First-principles data

Crystal	Space group	System	Functional	Remark	Result
amorphous Ga-Zn oxide (Ga:Zn = 1:1)	-	Ga atom (bonded to 4 O at 1.81 to 1.92 Å) (the 6th highest in coupling of 6 such), defect-free, quenched sample 3	r2SCAN	such values missed their lab check; a learned potential made the glass	quadrupole coupling C_Q of ⁷¹Ga -19.9 MHz; field-gradient asymmetry η 0.15
bare MgO(100)	-	ordered monolayer of the phosphonic acid C6H7O3P (R-PO(OH)2 → RPO3H* + H*, R = phenyl, H* on a surface anion), 3.25 molecules per nm², 2 per cell	rev-vdW-DF2	this kind of calculation missed its lab check; such changes were mostly too negative	change in work function on coating (the step in the vacuum level, with no band bending) 0.33 eV
a-In-Zn-O (cation ratio In:Zn = 5:1)	-	In atom (bonded to 6 O; 2.69 Å from the defect) at an O vacancy with one H 4.1 Å away (charge +1; as H on metal; the missing O was bonded to 4 In; the metals nearest to the vacant site are In at 2.2 Å, In at 2.3 Å, In at 2.5 Å, In at 2.7 Å and Zn at 2.9 Å)	r2SCAN	such values missed their lab check, which had only other elements; a learned potential made the glass; the sign means little, as η is near 1	quadrupole coupling C_Q of ¹¹⁵In 120 MHz; field-gradient asymmetry η 0.97
a single Na adatom on Pt(111)	-	-	r2SCAN+rVV10	this method missed its lab check on barriers; the program warned about an electronic state	hopping diffusion barrier in the easiest direction 0.027 eV
reduced-density amorphous InGaZnO4 (ρ = 5.24 g cm⁻³)	-	In atom (neighbours O at 2.07, 2.11, 2.12, 2.15 and 2.17 Å; nearest metal In at 3.24 Å; 4.57 Å from the defect) at an O vacancy holding one H (charge 0; as H on metal; the missing O was bonded to 2 In, 1 Ga and 1 Zn; nearest metals Zn at 1.7 Å, Ga at 1.9 Å, In at 2.3 Å, In at 2.6 Å and In at 3.9 Å)	HSE06 on r2SCAN geometries	not checked against measurements; a learned potential made the glass; this method's Ga and In couplings were 30 to 70% too small in two measured radicals; the isotropic part lacks core polarization; this form is never the stable one in HSE06	isotropic ¹¹⁵In hyperfine coupling 79.0 MHz; principal ¹¹⁵In hyperfine value (smallest in size) 77.0 MHz; principal ¹¹⁵In hyperfine value (middle in size) 77.0 MHz; principal ¹¹⁵In hyperfine value (largest in size) 83.0 MHz
gaseous Y(iPr-fmd)2	-	name: bis(N,N'-diisopropylformamidinato)yttrium	G0W0@ωB97X-D3(BJ)//ωB97X-D3(BJ)	not checked against measurements	binding energy of occupied level 13 (counted from the highest, with levels of like energy grouped) 13.5 eV; binding energy of occupied level 14 (counted from the highest, with levels of like energy grouped) 13.7 eV; binding energy of occupied level 15 (counted from the highest, with levels of like energy grouped) 14.4 eV; binding energy of occupied level 16 (counted from the highest, with levels of like energy grouped) 14.6 eV; binding energy of occupied level 17 (counted from the highest, with levels of like energy grouped) 15.1 eV; binding energy of occupied level 18 (counted from the highest, with levels of like energy grouped) 16.4 eV
gaseous MoCl5(thf)	-	name: pentachloro(tetrahydrofuran)molybdenum	B2GP-PLYP-D3(BJ)//ωB97X-D3(BJ)	not checked against measurements	vertical ionization energy 8.11 eV; adiabatic ionization energy 8.09 eV; vertical electron affinity 3.29 eV; adiabatic electron affinity 3.61 eV; anion vertical detachment energy 3.72 eV
amorphous In-Ga-Zn-O (In:Ga:Zn = 3:2:1)	-	In atom (bonded to 7 O; 3.88 Å from the defect) at an O vacancy holding one H (charge +1; as H on metal; the missing O was bonded to 1 In, 2 Ga and 1 Zn; nearest metals Ga at 1.8 Å, In at 2.0 Å, Ga at 2.6 Å, Zn at 3.1 Å and Ga at 3.2 Å)	LAK on r2SCAN geometries	such values missed their lab check, which had only other elements; a learned potential made the glass; the sign means little, as η is near 1	quadrupole coupling C_Q of ¹¹⁵In -259 MHz
CdSe	No. 216	-	r2SCAN	-	Bader charge of Cd (on the site beside 4 Se) 0.80 e; Bader charge of Se (on the site beside 4 Cd) -0.80 e
the reaction MoCp2* → Mo(cyclo[CCHCHCHCH])(Cp)* + H* on Si-terminated Mo5Si3(110)	-	-	harmonic transition-state theory on RPBE//rev-vdW-DF2	-	log10 of the forward rate constant in s⁻¹ (200 °C) 10.9; log10 of the forward rate constant in s⁻¹ (300 °C) 11.3; log10 of the forward rate constant in s⁻¹ (400 °C) 11.6; log10 of the backward rate constant in s⁻¹ (300 °C, per site at unit coverages) 3.8
otherwise clean GaN(11-20)	-	reaction H2(g) + C2H5* → H* + C2H6(g) (exchange with a surface group; the molecule's H atom bonds to the surface group's C atom, and the rest of the molecule stays on the surface) at a surface Ga atom, a neighbouring N bears H, 1.14 nm² cell	HSE06-D3(BJ)//r2SCAN+rVV10	not checked against measurements	activation barrier (from the adsorbed state) 1.11 eV; transition-state energy (relative to the separated reactants) 0.90 eV; reverse barrier (from the adsorbed products) 1.04 eV; overall barrier (largest rise from any state to a later one, desorption included) 1.11 eV
a-In-Ga-O (cation ratio In:Ga = 2:1)	-	In atom (bonded to 4 O and 1 H; to 6 O without the defect; 1.95 Å from the defect) at an O vacancy holding two H (charge 0; as two H on metals; the missing O was bonded to 2 In and 1 Ga; nearest metals Ga at 1.9 Å, In at 2.0 Å, In at 2.1 Å, In at 3.4 Å and In at 3.8 Å)	HSE06 on r2SCAN geometries	such values missed their lab check, which had only other elements; a learned potential made the glass; the structure isn't a minimum in HSE06; includes a lasting rearrangement of the glass	quadrupole coupling C_Q of ¹¹⁵In -290 MHz
a-In-Zn-O (cation ratio In:Zn = 1:5)	-	Zn atom (bonded to 4 O; 2.53 Å from the defect) at an O vacancy holding two H (charge +2; as one H on metal and a hydroxyl; the missing O was bonded to 4 Zn; nearest metals Zn at 1.9 Å, Zn at 2.0 Å, Zn at 2.2 Å, Zn at 2.4 Å and Zn at 2.7 Å)	LAK on r2SCAN geometries	such values missed their lab check; a learned potential made the glass	quadrupole coupling C_Q of ⁶⁷Zn 14.3 MHz
amorphous In-Ga-Zn-O (In:Ga:Zn = 3:1:2)	-	O atom (bonded to 3 In and 1 Zn; 3.53 Å from the defect) at interstitial H (charge -1; as a hydroxyl; nearest metals Ga at 2.3 Å, In at 2.6 Å, In at 2.8 Å, In at 2.8 Å and Ga at 3.0 Å)	LAK on r2SCAN geometries	such values missed their lab check; a learned potential made the glass; it may ionize in a larger cell; metals trap two of the electrons, and in HSE06 such forms are almost never as stable as charge +1	quadrupole coupling C_Q of ¹⁷O -1.37 MHz
monoclinic HfO2	No. 14	H–Ba complex (H_i–Ba_Hf), charge -1, atom: O with 1 H at 0.98 Å, 2 Hf at 2.16 to 2.20 Å, 1 O at 2.56 Å and 1 Ba at 2.61 Å, 1.0 Å from the defect	r2SCAN ΔSCF	such values missed their lab check	core-level O 1s binding-energy shift (relative to the same site in the perfect crystal) 1.56 eV; core-level O 1s binding-energy shift (relative to the mean over O's sites in the perfect crystal) 1.32 eV; initial-state part of the O 1s shift (relative to the same site in the perfect crystal) 0.87 eV; final-state (screening) part of the O 1s shift (relative to the same site in the perfect crystal) 0.69 eV
the reaction Si2Cl6* → SiCl2SiCl3* + Cl* on Si-terminated PtSi(011) (axes b < a < c) precovered with 5.1 F per nm²	-	1.58 nm² cell	rev-vdW-DF2	this method missed its lab check on clean surfaces' barriers; the layer rearranges into a higher form than its reference, and a lower one may exist	activation barrier from the adsorbed reactant 2.81 eV; energy of the transition state relative to the gas-phase reactant 2.40 eV; energy of the transition state less that on the clean surface, both relative to the gas 2.49 eV
pristine (10-10) face of AlN	-	ordered monolayer of the thiol C6HF5S (R-SH → RS* + H*, R = pentafluorophenyl, H* on a surface anion), 4.32 molecules per nm², 2 per cell	rev-vdW-DF2	-	mean number of bonds to the surface 2 per molecule; mean bond length from the molecule's S to the surface's Al 2.50 Å
gaseous GeEt4	-	name: tetraethylgermane	binary-encounter-Bethe (BEB) theory on Hartree-Fock orbitals with an ωB97M-V threshold	this method missed its lab check	peak total electron-impact ionization cross section 26.3 Å²
α-quartz SiO2	-	Sn–S complex (SnSi–SO), charge -1, spin 1/2, about C1 symmetry, nucleus: O with 1 Si at 1.57 Å and 1 Sn at 2.00 Å, 2.0 Å from the atom with the most spin	HSE06	-	net p spin on the atom (in its PAW sphere) 0.005 electrons
SiC	No. 186	B interstitial at an a-type TED, 4H polytype, Burgers vector 1/3⟨11-20⟩, line along [0001], glide plane (1-100), lowest core structure found, one defect per 10.1 Å of line	r2SCAN	not checked against measurements	transition level above the bulk valence band (+1/0, at the core) 0.95 eV; transition level above the bulk valence band (0/-1, at the core) 1.34 eV; transition level above the bulk valence band (+3/+2, in the bulk) 0.50 eV; transition level above the bulk valence band (+2/+1, in the bulk) 1.14 eV; transition level above the bulk valence band (+1/-1, in the bulk) 2.16 eV
Si(110), with one H on each top Si atom, then modified (added HF: 0.8 per nm²)	-	recoil ejection of F from the surface, kick along the outward normal to the F atom, which has 1 F-Si bond to the surface and is outermost, 1.25 nm² cell at 0 K	r2SCAN	this method missed its lab check on differences between elements' cohesive energies	frozen-atom removal energy (to take neutral F far away with every atom frozen) 6.07 eV
H at an interstitial site of a-InGaSnZnO (In:Ga:Sn:Zn = 2:1:1:2)	-	145-atom sample no. 3	HISS + transition-state theory with r2SCAN prefactors	a learned potential made the glass; the activation energy is too high, to judge by measurements on In-Ga-Zn oxides	activation energy of the defect's diffusivity (charge +1, 100 to 400 °C) 1.06 eV; log10 of the diffusivity's Arrhenius prefactor in cm²/s (charge +1, 100 to 400 °C) -1.6
gas-phase dissociative ionization e⁻ + Ga(OH)(Me-amd)2 → Ga(Me-amd)2 + OH⁺ + 2 e⁻	-	Me-amd: N,N'-dimethylacetamidinato	PBE0-D3(BJ)//ωB97X-D3(BJ)	not checked against measurements	thermochemical threshold energy at 0 K 17.40 eV
RuAl bicrystal (CsCl structure type) with Al atoms replaced by Ti at its Σ9 (221)[1-10] symmetric tilt boundary	-	1.25 solute atoms per nm²	PBEsol	not checked against measurements; the solute's site lies off the boundary plane	segregation energy from the same sort of site in bulk RuAl (negative if bound) (most stable site) 0.06 eV